First-principles data

[PBEsol at r2SCAN's lattice] silicon-I, defect pair of hydrogen at an interstitial site and substitutional platinum, charge +1, Cs symmetry, local vibrational mode: the 2nd highest of 2, mainly a stretch of Si-H (remark: the structure may be metastable in r2SCAN; may depend on the cell's size and k-points): mode frequency (harmonic) = 787 cm^-1